First-principles data

* amorphous InGaZnO4 (cooled at 270 K/ps), In atom (with a share of the trapped electrons; neighbours O at 2.17, 2.22, 2.28 and 2.42 Å; nearest metal Zn at 2.64 Å; 1.41 Å from the defect) at an O vacancy (charge 0; the missing O was bonded to 2 In and 2 Zn; nearest metals In at 1.4 Å, Zn at 2.0 Å, Zn at 2.0 Å, Zn at 3.3 Å and Ga at 3.3 Å): HSE06 ΔSCF on r2SCAN geometries (remark: not checked against measurements; a learned potential made the glass; the structure isn't a minimum in HSE06; includes a lasting rearrangement of the glass) core-level In 3d binding-energy shift (relative to its element's mean in the defect-free film) -0.30 eV